Computed values

| Formula | System | Theory | Remark | Core-level C 1s binding-energy shift (relative to C bonded to 3 H and Al in gaseous AlMe3) [eV] |
|---|---|---|---|---|
| low-cristobalite SiO2(101) covered with OCH3 at an areal density of 4.9 nm⁻² | C atom (in CH3; bonded to 3 H, and to C of the surface) of reacted AlMe3 (split into C2H6Al (on O) and C2H6 (with CH3 from the slab, with no bond to the surface)), coverage 0.61 per nm² | HSE06 ΔSCF on r2SCAN+rVV10 geometries | not checked against measurements; other products may be lower | -0.33 |